Computed values

Crystal, Space group, Theory, Atomic volume [A^3/atom]
La6PbBi, Fm-3m, DFT-r2SCAN, 32.8